Computed values

## monoclinic zirconium oxide (space group P21/c), Ga–Nb complex (GaZr–NbZr), charge -1, spin 1/2, about C1 symmetry, nucleus: Zr with 7 O at 2.06 to 2.27 Å, 3.43 Å from the atom with the most spin
HSE06 results
remark: hardly checked against measurements for such a metal; the isotropic part is numerically unsure by about 3 MHz; the isotropic part lacks core polarization
principal ⁹¹Zr hyperfine value (smallest in size): -10.6 MHz
principal ⁹¹Zr hyperfine value (middle in size): -11.8 MHz
principal ⁹¹Zr hyperfine value (largest in size): -12.8 MHz

## ordered Hf0.5Zr0.5O2 (space group Pc), N–Si complex (NO–SiHf), polar orthorhombic phase, Hf and Zr in alternate (001) planes, charge 0, spin 1/2, on the O site with 2 Hf and 1 Zr at a mean 2.11 Å, about C1 symmetry, nucleus: Zr with 6 O at 2.11 to 2.31 Å and 1 N at 2.32 Å, 2.32 Å from the atom with the most spin
HSE06 results
remark: this charge is never the stable one; the isotropic part is numerically unsure by about 3 MHz; the isotropic part lacks core polarization
principal ⁹¹Zr hyperfine value (smallest in size): 13.3 MHz
principal ⁹¹Zr hyperfine value (middle in size): 13.7 MHz
principal ⁹¹Zr hyperfine value (largest in size): 15.0 MHz